Calculated properties

ordered Zr$_{0.5}$Ti$_{0.5}$CoBi in P-4m2; r2SCAN+rVV10; V/N: 18.6 Å³/atom
Ga$_7$AlN$_3$As$_5$ in Cm; WC; density of states N(E) averaged over approximately E$_F$ ± 0.4 eV: 0.114 states/eV per atom
TaMoS$_2$Se$_2$ in P-6m2; DFT-r2SCAN; density of states N(E) averaged over approximately E$_F$ ± 0.2 eV: 0.419 states/eV per atom
ordered CuGa$_{0.5}$Al$_{0.5}$Se$_2$ in I-4, +1.5% strain applied along the [100] axis; DFT-PBEsol; c-axis lattice parameter: 10.99 Å; mass per unit volume: 5.208 g/cc; mean nearest-neighbour (NN) spacing: 2.401 Å; shortest Cu nearest-neighbour distance: 2.392 Å; maximum distance from Cu to its first-shell neighbors: 2.394 Å; ⟨ε$_⊥$⟩: -0.566 %
ordered Ta$_{0.6}$Nb$_{0.4}$C in I4/mmm; DFT-PBE; a-axis lattice constant: 3.170 Å; c-axis lattice parameter: 22.39 Å; mass per unit volume: 11.65 g/cc; mean nearest-neighbour (NN) spacing: 2.233 Å
WTe2, sheet, +0.75% biaxial strain in its plane; DFT-PBE; IP: 4.72 eV
ordered AlP$_{0.25}$As$_{0.75}$ in R3m; GFN1-xTB (tight binding) (remark: without LO-TO splitting); highest optical phonon frequency at Γ: 414 1/cm
HgZnSe2 in P3m1; Stillinger-Weber (force field) (remark: without LO-TO splitting); highest optical phonon frequency at Γ: 324 1/cm
Zr$_3$MoN$_4$ in P-6m2; LAK (remark: doubtful: it includes the strain energy of another functional's geometry); formation energy from the elements: -1.30 eV/atom
GdRuNiSi$_2$ in I-4m2, +2.25% strain applied along the [001] axis; DFT-PBE; magnetic moment: 1.42 μB per atom
Mn$_3$Ni$_3$AsP$_2$ in P-62m; optB88-vdW (remark: not the ground state); magnetic moment: 0.82 μB per atom
halite (NaCl); PBEsol+SOC; calculated minimum vertical band gap: 4.979 eV [lab value: band gap = 9.0 eV (approximate, optical absorption)]
ordered W$_{0.5}$Mo$_{0.5}$N in P3m1, ε$_{biax}$ = +1.5% in the (10-10) plane; DFT-r2SCAN (remark: doubtful: the average over energy may be far from the value at the Fermi level itself, and can even change the other way); density of states N(E) averaged over approximately E$_F$ ± 0.2 eV: 0.665 states/eV per atom
Ge2Si3 in Imm2; DFT (LDA); V/N: 20.9 Å³/atom
Zr$_{11}$VO$_{24}$ in Pmm2; DFT-r2SCAN (remark: doubtful: it includes the strain energy of another functional's geometry); formation energy from the elements: -3.61 eV/atom
ordered Sn$_{0.125}$Si$_{0.875}$ in P-4m2; DFT-PBEsol; θ$_D$^el: 495.5 K
CaF2 in Fm-3m; SevenNet-0 (machine-learned potential); min. optical phonon freq. at Γ (imag. as negative): 203.5 1/cm
Ga$_3$P$_2$As in I-4m2, at the lattice parameters of In$_3$P$_2$As; GFN1-xTB (tight binding); G$_{Hill}$: 26.07 GPa; VRH-averaged elastic modulus E: 59.64 GPa; elastic constant C$_{11}$: 64.73 GPa; elastic constant C$_{12}$: 6.67 GPa; elastic constant C$_{13}$: 12.54 GPa; elastic constant C$_{33}$: 58.18 GPa
ordered PbHf$_{0.5}$Zr$_{0.5}$O$_3$ in I4mm; DFT (LDA) (remark: doubtful: it includes the strain energy of another functional's geometry); formation energy from the elements: -2.81 eV/atom
Ba2AuInCl8 in P4mm, at 0.5 GPa; PBE+D3(BJ); calculated E$_g$: 0.00 eV
LaCd$_2$ in P6/mmm; DFT (LDA); min. optical phonon freq. at Γ (imag. as negative): 74.04 1/cm
Pb$_2$ScNbO$_6$ in P4/mmm; GLLB-SC (remark: doubtful); electron effective mass m*: 0.59 m0
SrZrGaSb in Amm2, -1% strain applied along the [100] axis; DFT-PBE; a-axis lattice constant: 4.000 Å; lattice parameter b: 4.220 Å; c-axis lattice parameter: 13.09 Å; mass per unit volume: 5.566 g/cc; mean nearest-neighbour (NN) spacing: 2.914 Å; shortest Zr nearest-neighbour distance: 2.908 Å
In4GaPAs4 in I4mm; PET-OMat-S (machine-learned potential) (remark: without LO-TO splitting); highest optical phonon frequency at Γ: 229 1/cm
InGaBAs3 in P3m1; DFT-PBEsol; V/N: 21.3 Å³/atom
PtNi$_3$GeSi$_3$ in Pm, (010) biaxial strain, ε$_∥$ = +2%, ε$_⊥$ = 0; DFT-PBE; mean nearest-neighbour (NN) spacing: 2.369 Å; shortest Pt nearest-neighbour distance: 2.403 Å; maximum distance from Pt to its first-shell neighbors: 2.906 Å
GaScO$_3$ in P3m1, at the lattice parameters of AlScO$_3$; PBE+D3(BJ); static dielectric constant κ: 12.5
wurtzite CdTe in P6$_3$mc, (0001) biaxial strain, ε$_∥$ = +1.6%, ε$_⊥$ = 0; DFT-PBEsol; strain energy E$_s$: 4.601 meV per atom; average in-plane normal stress (+ tensile, − compressive): 1.437 GPa
Pt4NiAl5 in P3m1; DFT-PBEsol (remark: doubtful: it includes the strain energy of another functional's geometry); formation energy from the elements: -0.64 eV/atom
CdZn5Sb4 in P-42m; SevenNet-0 (machine-learned potential); V/N: 26.9 Å³/atom
B1 GeC; DFT (LDA) (remark: doubtful: it includes the strain energy of another functional's geometry); E − E(P63/mmc): 268.4 meV per atom
MoSe$_2$, 2D slab, ε$_{biax}$ = +1% in plane; GFN1-xTB (tight binding); min. optical phonon freq. at Γ (imag. as negative): 138.2 1/cm